Simulation summary

trigonal Al2NAs in P3m1 by DFT (LDA) -> theoretical band gap E_g 0.00 eV